DFT results

* SrTl3 (Pm-3m): PBEsol crystallographic density D_x 10.03 g/cm³, density of states at the Fermi energy 0.60 per eV per atom
* Ca3AsN (Pm-3m): r2SCAN, of the electrons alone, at long wavelengths index of refraction 2.794, birefringence 0.000
* zinc-blende AgBr: HSE06 calculated energy gap 2.4 eV; vs lab value: AgBr (Fm-3m): band gap 2.69 eV (single crystal, indirect)
* YSeS (P4/nmm): r2SCAN crystallographic density D_x 5.18 g/cm³, energy relative to the most stable decomposition products 67 meV per atom, cohesive energy 5.08 eV atom⁻¹, density of states at the Fermi energy 0.14 per eV per atom
* TcRuAl2 (Fm-3m): PET-OMAD, quasi-harmonic to first order (on a structure that the potential relaxed and DFT didn't) orientationally averaged coefficient of linear thermal expansion α at room temperature from a machine-learned interatomic potential 9.6 ×10⁻⁶ K⁻¹, linear thermal expansivity α averaged over 300–1000 K with a machine-learned force field 10.2 ×10⁻⁶ K⁻¹, Grüneisen γ (300 K, ML potential) 2.08, MLIP-predicted coefficient of thermal expansion α_a at room temperature 9.6 ×10⁻⁶ K⁻¹, linear thermal expansion coefficient along the b axis at room temperature from a machine-learned potential 9.6 ×10⁻⁶ K⁻¹, thermal expansion coefficient along the c axis at room temperature from a machine-learned potential 9.6 ×10⁻⁶ K⁻¹
* MoH2 (P6_3mc): r2SCAN crystallographic density D_x 7.83 g/cm³, cohesive energy 3.37 eV atom⁻¹, density of states at the Fermi energy 0.271 per eV per atom
* BaPtB2O6 (R-3), temperature: 300: Boltzmann equation in PET-OMat (on a structure that the potential relaxed and DFT didn't) MLIP-BTE ⟨κ_lat⟩ at room temperature 6.00 W/(m·K), maximum directional lattice thermal conductivity κ_lat at room temperature (BTE with MLIP force constants) 6.90 W/(m·K), smallest principal value of the MLIP-based BTE lattice thermal conductivity tensor at room temperature 4.10 W/(m·K), max-to-min anisotropy ratio of the phonon thermal conductivity at room temperature from BTE calculations with a machine-learned force field 1.70, Tr(κ_L)/3 of the isotope-pure crystal at room temperature from the phonon Boltzmann equation with an ML interatomic potential 6.10 W/(m·K), average phonon broadening relative to mode frequency at room temperature from the BTE with a machine-learning force field 1.5 %
* Li3Ca2Cl7 (P-1): HSE06 calculated energy gap 7.1 eV